Simulation summary

- phosphorus on the aluminum sublattice at the (113)[1$\bar{1}$0] symmetric tilt CSL boundary (Σ = 11) in the L1_2 phase of Al$_3$Sc, substitutional at the most open Al site, one solute per 1.11 nm²: r2SCAN meta-GGA (remark: not checked against measurements) segregation energy relative to a substitutional site in bulk Al$_3$Sc (negative = favorable segregation) -0.28 eV
- Al$_3$Sc(111)/SiO$_2$(0001) coincidence interface (α-quartz, O-terminated), P on Al site, Al replaced by a solute atom 0.8 Å from the interface, coverage one solute per 0.87 nm², 3 and 4 surface cells matched, relative rotation 30°, SiO$_2$ strained 1.7% and 1.7%: r2SCAN meta-GGA (remark: not checked against measurements; an idealized interface, with no sites tried inside the SiO2; the partner has distorted; a lower structure may exist) segregation energy relative to a substitutional site in bulk Al$_3$Sc (negative = favorable segregation) -1.86 eV